DFT results

According to AM05, BaPbZr<sub>2</sub>O<sub>6</sub> (space group Imm2, #44) (remark: doubtful: it includes the strain energy of another functional's geometry) has an E<sub>f</sub> of -2.85 eV/atom.